{"compound": "NiPdIr4", "space_group": "Amm2", "method": "PBEsol", "volume per atom [A^3/atom]": 14}
{"compound": "MgInGaSiO6", "space_group": "R3", "method": "AM05", "electron effective mass m* [m₀]": 0.31}
{"compound": "Al2Cu2PtIrHf2", "space_group": "Fmm2", "method": "r2SCAN", "volume per atom [A^3/atom]": 16}
{"compound": "Ta3VIr2", "space_group": "Fmm2", "method": "r2SCAN", "formation enthalpy [eV/atom]": -0.4}
{"compound": "Cu6LaAs2", "space_group": "P4/mmm", "method": "SevenNet-0 (machine-learned potential)", "formation enthalpy [eV/atom]": -0.3}
{"compound": "PbIn3Ru2", "space_group": "Pmna", "method": "MACE-MPA-0 (machine-learned potential)", "K_0 [GPa]": 87}
{"compound": "AlLiMg2Se4", "space_group": "I-42m", "method": "HSE06", "remark": "without LO-TO splitting", "highest-frequency Γ mode without LO–TO splitting [cm⁻¹]": 366}
{"compound": "As2S2Se", "space_group": "R3m", "method": "HSE06+D3(BJ)", "formation enthalpy [eV/atom]": -0.1}
{"compound": "La2CaO4", "space_group": "Fd-3m", "method": "HSE06", "theoretical bandgap energy [eV]": 5.3}
{"compound": "Ni3Co3FeMn", "space_group": "Amm2", "method": "PBEsol", "formation enthalpy [eV/atom]": 0.0}
{"compound": "Fe2La3Ge2", "space_group": "Immm", "method": "r2SCAN", "formation enthalpy [eV/atom]": -0.3}
{"compound": "Ti2Si2MoC5", "space_group": "P3m1", "method": "HSE12s", "theoretical bandgap energy [eV]": 0.0}
{"compound": "magnesium orthostannate", "space_group": "C2/m", "method": "HSE06+BSE", "reflectance R at λ = 589 nm [%]": 10.07, "refractive index at 589 nm": 1.930}
{"compound": "ZrSeTe", "space_group": "P21/m", "method": "r²SCAN+D3(BJ)", "volume per atom [A^3/atom]": 29}
{"compound": "Al4ZrHf", "space_group": "F-43m", "method": "r2SCAN", "volume per atom [A^3/atom]": 17}
{"compound": "sodium tetrafluoroaurate", "space_group": "P4/mmm", "method": "HSE03", "DOS within ~0.2 eV of E_F [states/eV per atom]": 0.106}
{"compound": "Ga4SeTe5", "space_group": "Imm2", "system": "at the lattice parameters of Sb4SeTe5", "method": "PBEsol", "⟨d_NN⟩ [angstrom]": 2.932, "average Ga-site bond length (6 nearest neighbors) [angstrom]": 3.087}
{"compound": "VHf2S2Se4", "space_group": "P-3m1", "method": "r²SCAN+rVV10", "total magnetic moment per atom [μ_B/atom]": 0.1}
{"compound": "AlMg4Se5", "space_group": "I4/mmm", "method": "PET-OMAD-S (machine-learned potential)", "lowest zone-centre optic mode frequency (negative when imaginary) [cm⁻¹]": 55.47}
{"compound": "IrLi2NaH6", "space_group": "P-3m1", "method": "SG4", "volume per atom [A^3/atom]": 11}
{"compound": "Ru3CoAgAl4", "space_group": "Fmm2", "system": "+3.6% biaxial strain in the (001) plane, other dimensions held", "method": "r2SCAN", "⟨d_NN⟩ [angstrom]": 2.595, "shortest Co–neighbor distance in the first coordination shell [angstrom]": 2.623, "d_max from Co to its first coordination shell [angstrom]": 3.209}
{"compound": "NiRu2W3", "space_group": "P4/mmm", "method": "HSE06", "theoretical bandgap energy [eV]": 0.0}
{"compound": "Sn2PbBaO6", "space_group": "Pmm2", "method": "r2SCAN", "length of lattice vector a [angstrom]": 4.122, "b-axis length [angstrom]": 8.226, "c-axis length [angstrom]": 4.121, "mass per unit volume [g/cc]": 8.057, "⟨d_NN⟩ [angstrom]": 2.184, "shortest Pb–neighbor distance in the first coordination shell [angstrom]": 2.573}
{"compound": "BAl4As4Sb", "space_group": "I-4m2", "method": "r2SCAN", "formation enthalpy [eV/atom]": -0.3}
{"compound": "CsGeO6Br", "space_group": "P312", "method": "vdW-DF3-opt2", "theoretical bandgap energy [eV]": 1.3}
{"compound": "Hg2Cd2SeTe3", "space_group": "Fmm2", "method": "HSE06", "theoretical bandgap energy [eV]": 0.6}
{"compound": "MnTiO3", "space_group": "R3c", "method": "PBEsol", "theoretical E_g^dir [eV]": 0.852}
{"compound": "cubic double perovskite barium zinc tungstate", "method": "PET-OMAD-S+D3(BJ) (machine-learned potential)", "K_0 [GPa]": 144}
{"compound": "TiS", "space_group": "P-6m2", "system": "at 16 GPa", "method": "HSE06", "DOS within ~0.2 eV of E_F [states/eV per atom]": 0.093}
{"compound": "Mg3SeTe2", "space_group": "P-3m1", "method": "HSE06", "theoretical E_g^dir [eV]": 2.217}
{"compound": "Al2PtPdLu4", "space_group": "Pmm2", "method": "PET-OMat-S (machine-learned potential)", "volume per atom [A^3/atom]": 22}
{"compound": "SnAgGe2Te4", "space_group": "P2/m", "system": "-0.75% axial strain in the [010] direction", "method": "PBEsol", "volume per atom [A^3/atom]": 26}